Computed values

| Compound | Symmetry | Case | Method | Remark | Result |
|---|---|---|---|---|---|
| Co4Al5Si | C2/m, #12 | - | r²SCAN | - | volume 13.0 Å³ per atom |
| ScPt5Zn4 | P4/mmm, #123 | - | SOGGA | doubtful: it includes the strain energy of another functional's geometry | formation energy -0.67 eV per atom |
| perovskite InCrO3(100) slab | - | 8.0 Å thick film | PBEsol | not the ground state | largest spin moment on one atom 2.444 μB |
| LaPdZn2Si(100) slab | Imm2, #44 | 8.5 Å thick film | rev-vdW-DF2 | - | density of states within about 0.2 eV of the Fermi level 0.506 states/eV per atom |
| Ca2Pd3Si | R-3m, #166 | As-for-Si substitution (As_{Si}), 1 out of 4 | r2SCAN+rVV10 | - | substitution energy -0.16 eV |
| NaSmSe2 | R-3m, #166 | - | HSE06 | - | density of states within about 0.2 eV of the Fermi level 0.775 states/eV per atom; spin polarisation near the Fermi level 98.39 %; largest spin moment on one atom 5.345 μB |
| NiWO4 | P2/c | Al substituting for W, 12.5% Al | r²SCAN | not the ground state | largest spin moment on one atom 1.736 μB |
| PdAg2 | Pnma | (001) surface, 18.1 Å film | r²SCAN | - | density of states within about 0.2 eV of the Fermi level 0.304 states/eV per atom |